Q: What does PBEsol ΔSCF on r²SCAN+rVV10 geometries give for a surface Mo atom (bonded to 10 Mo, and to Cl of the adsorbate; level with the adsorbate-free surface's top heavy atom; one of 7 alike) beside reacted Si2Cl6 (split into 2 × ClSi (on Mo) and 4 × Cl (on Mo)) on bare Mo(110) (coverage 0.89 per nm²) (remark: its lab check passed, but had no case like this; other products may be lower)?
A: The Mo 3d5/2 core-electron binding energy (CEBE) from EF on a scale anchored to one measured line is 227.73 eV and the Mo 3d5/2 relative binding energy (substrate line set to zero) is -0.17 eV.